Relaxed structures from a DFT study of SiHI2 adsorbed on Si-terminated IrSi(011) (axes b < a < c) precovered with 5.1 F per nm²

They can include metastable forms and reference structures, such as a clean host or a free molecule. Learned potentials proposed many of the starting structures, and made any amorphous part.

A slab (F8HI2Ir48Si49), relaxed in rev-vdW-DF2 with the first 48 atoms held:
108
Lattice="13.176 0 0 -5.5698 11.9409 0 0 0 22.5" pbc="T T F"
Si 6.923 2.416 6
Si -0.296 2.818 6
Si 2.237 5.401 6
Si 8.194 5.803 6
Si -2.449 8.386 6
Si 3.507 8.788 6
Si 6.04 11.371 6
Si -1.179 11.774 6
Ir 0.398 0.6 6.788
Ir 4.62 2.107 6.788
Ir 8.888 3.585 6.788
Ir -0.066 5.092 6.788
Ir 4.201 6.571 6.788
Ir 8.423 8.078 6.788
Ir -0.485 9.556 6.788
Ir 3.737 11.063 6.788
Ir 6.696 0.194 7.05
Ir 10.963 1.672 7.05
Ir 2.009 3.179 7.05
Ir 6.277 4.657 7.05
Ir -2.677 6.164 7.05
Ir 1.59 7.643 7.05
Ir 5.812 9.15 7.05
Ir -3.096 10.628 7.05
Si 2.703 0.961 7.837
Si 8.66 1.364 7.837
Si 11.193 3.947 7.837
Si 3.973 4.349 7.837
Si 6.506 6.932 7.837
Si -0.713 7.334 7.837
Si 1.82 9.917 7.837
Si 7.777 10.319 7.837
Si 12.434 0.724 8.916
Si 5.215 1.126 8.916
Si 7.747 3.709 8.916
Si 0.528 4.111 8.916
Si 3.061 6.694 8.916
Si 9.018 7.096 8.916
Si -1.625 9.68 8.916
Si 4.331 10.082 8.916
Ir 10.131 0.415 9.704
Ir 1.222 1.894 9.704
Ir 5.444 3.401 9.704
Ir 9.712 4.879 9.704
Ir 0.758 6.386 9.704
Ir 5.025 7.864 9.704
Ir -3.929 9.371 9.704
Ir 0.339 10.849 9.704
Ir 7.506 1.497 9.867
Ir -1.367 2.959 9.877
Ir 2.832 4.495 9.894
Ir 7.105 5.955 9.884
Ir -1.862 7.466 9.875
Ir -2.254 11.916 9.877
Ir 2.437 8.946 9.988
Ir 6.628 10.451 9.957
Si 3.484 2.283 10.704
Si 9.514 2.642 10.686
Si -1.165 5.248 10.691
Si 7.301 8.242 10.733
Si 0.126 8.612 10.702
Si 2.638 11.242 10.7
Si -4.534 11.602 10.703
Si 4.767 5.641 10.782
Si 0.158 2.09 11.933
Si 6.081 2.447 11.874
Si 8.621 5.062 11.904
Si 1.442 5.486 11.915
Si 3.943 8.005 11.862
Si -3.253 8.459 11.912
Si -0.771 11.028 11.885
Si 5.2 11.431 11.908
Ir 6.848 0.25 12.447
Ir 6.281 4.777 12.438
Ir 10.97 1.828 12.467
Ir 2.195 3.267 12.537
Ir -2.52 6.219 12.455
Ir -3.095 10.782 12.489
Ir 4.147 1.27 12.68
Ir 8.35 2.822 12.68
Ir -0.506 4.289 12.702
Ir 7.998 7.267 12.698
Ir 1.645 7.76 12.743
Ir -0.988 8.786 12.719
Ir 5.915 9.185 12.67
Ir 7.477 11.777 12.7
Ir 3.258 10.26 12.784
Ir 3.74 5.829 12.978
Si 9.031 0.664 13.559
Si 1.864 0.984 13.582
Si 4.481 3.505 13.573
Si 10.358 3.966 13.551
Si -0.372 6.545 13.601
Si 8.226 9.562 13.581
Si 0.892 10.067 13.582
Si 5.837 6.806 13.667
Si 2.442 7.601 14.882
F 4.873 3.232 15.121
I 4.525 9.431 15.085
F 9.183 0.669 15.168
F 1.765 1.126 15.185
F 10.266 4.101 15.152
F -0.36 6.543 15.225
F 8.359 9.527 15.189
F 0.713 10.294 15.174
F 6.054 6.75 15.274
I 2.906 5.402 15.921
H 1.838 8.327 16.031

A slab (F8HI2Ir48Si49), relaxed in rev-vdW-DF2 with the first 48 atoms held:
108
Lattice="13.176 0 0 -5.5698 11.9409 0 0 0 22.5" pbc="T T F"
Si 6.923 2.416 6
Si -0.296 2.818 6
Si 2.237 5.401 6
Si 8.194 5.803 6
Si -2.449 8.386 6
Si 3.507 8.788 6
Si 6.04 11.371 6
Si -1.179 11.774 6
Ir 0.398 0.6 6.788
Ir 4.62 2.107 6.788
Ir 8.888 3.585 6.788
Ir -0.066 5.092 6.788
Ir 4.201 6.571 6.788
Ir 8.423 8.078 6.788
Ir -0.485 9.556 6.788
Ir 3.737 11.063 6.788
Ir 6.696 0.194 7.05
Ir 10.963 1.672 7.05
Ir 2.009 3.179 7.05
Ir 6.277 4.657 7.05
Ir -2.677 6.164 7.05
Ir 1.59 7.643 7.05
Ir 5.812 9.15 7.05
Ir -3.096 10.628 7.05
Si 2.703 0.961 7.837
Si 8.66 1.364 7.837
Si 11.193 3.947 7.837
Si 3.973 4.349 7.837
Si 6.506 6.932 7.837
Si -0.713 7.334 7.837
Si 1.82 9.917 7.837
Si 7.777 10.319 7.837
Si 12.434 0.724 8.916
Si 5.215 1.126 8.916
Si 7.747 3.709 8.916
Si 0.528 4.111 8.916
Si 3.061 6.694 8.916
Si 9.018 7.096 8.916
Si -1.625 9.68 8.916
Si 4.331 10.082 8.916
Ir 10.131 0.415 9.704
Ir 1.222 1.894 9.704
Ir 5.444 3.401 9.704
Ir 9.712 4.879 9.704
Ir 0.758 6.386 9.704
Ir 5.025 7.864 9.704
Ir -3.929 9.371 9.704
Ir 0.339 10.849 9.704
Ir -1.36 2.959 9.866
Ir 2.841 4.492 9.896
Ir -1.865 7.474 9.877
Ir 2.431 8.949 9.885
Ir 6.628 10.462 9.874
Ir -2.244 11.926 9.885
Ir 7.533 1.555 10.045
Ir 7.108 5.934 9.952
Si 3.538 2.247 10.734
Si 9.557 2.669 10.701
Si -1.183 5.258 10.686
Si 7.315 8.244 10.701
Si 0.123 8.628 10.683
Si -4.535 11.59 10.709
Si 4.877 5.576 10.799
Si 2.583 11.252 10.751
Si 0.122 2.065 11.918
Si 6.054 2.603 11.919
Si 1.392 5.458 11.909
Si 3.91 8.089 11.867
Si -3.308 8.463 11.932
Si -0.723 11.066 11.918
Si 5.206 11.449 11.884
Si 8.562 5.047 11.955
Ir 2.14 3.234 12.445
Ir 1.574 7.792 12.428
Ir 10.957 1.843 12.467
Ir -2.556 6.205 12.457
Ir 5.965 9.252 12.452
Ir -3.071 10.814 12.504
Ir 6.778 0.271 12.741
Ir -0.527 4.278 12.683
Ir 3.643 5.861 12.719
Ir 7.943 7.304 12.73
Ir -1.034 8.789 12.688
Ir 3.267 10.262 12.708
Ir 7.476 11.773 12.712
Ir 4.171 1.388 12.855
Ir 8.317 2.753 12.857
Ir 6.285 4.87 12.892
Si -0.35 6.576 13.549
Si 9.189 0.545 13.591
Si 1.843 1.001 13.603
Si 10.388 3.983 13.562
Si 5.559 7.135 13.572
Si 8.178 9.578 13.584
Si 0.985 9.851 13.577
Si 4.212 3.695 13.664
Si 7.694 2.793 15.074
F -0.185 6.553 15.15
F 5.309 7.481 15.138
F 9.469 0.382 15.181
I 5.719 0.933 15.222
F 1.687 1.15 15.201
F 10.343 4.094 15.183
F 8.323 9.552 15.189
F 0.944 9.815 15.194
F 4.037 3.729 15.276
I 6.96 5.051 15.801
H 8.375 2.275 16.29
